With optB88-vdW//rev-vdW-DF2, we obtain for MoCl adsorbed on the Mo (111) facet (remark: the same calculation in rev-vdW-DF2 missed its lab check) a formation energy (reference species: Mo(s), HCl(g), H2(g)) of -2.13 eV. Calculations on interstitial Ar in rhombohedral BaTiO3 (μi = μi(pure element) for every species) with r2SCAN with HSE06 band edges (remark: a lower state may be missing; the guest may have taken a host atom's site; not checked against measurements) yield a formation energy for EF in the middle of the band gap of 7.09 eV and a thermodynamically stable charge state at EF = E_VBM + Eg/2 of 2 e. Calculations on gaseous SbCl3(thf) (thf: tetrahydrofuran) with PBE0-D3(BJ) yield a dipole moment of 5.06 D, an energy of the highest occupied molecular orbital of -7.98 eV, a theoretical HOMO–LUMO gap of 6.30 eV, a zero-point vibrational correction of 321.0 kJ/mol, a standard molar entropy at 298 K of 481 J/(mol K) and a strongest IR band position (harmonic) of 337 cm^-1. Calculations on an In atom (neighbours O at 2.00, 2.06, 2.09 and 2.13 Å; nearest metal Zn at 3.06 Å; 2.46 Å from the defect) at an O vacancy (charge +1; the missing O was bonded to 3 In and 1 Zn; nearest metals Zn at 1.8 Å, In at 2.3 Å, In at 2.5 Å, In at 2.8 Å and In at 2.9 Å) in amorphous In-Ga-Zn oxide (In:Ga:Zn = 5:1:6) with LAK on r2SCAN geometries (remark: a learned potential made the glass; it may ionize in a larger cell; this form is never the stable one in HSE06) yield a s-channel spin population in the atom's projector augmented-wave sphere of 0.002 electrons, an atomic p spin population (PAW sphere) of 0.001 electrons and a d-orbital spin population in the atom's PAW sphere of 0.002 electrons.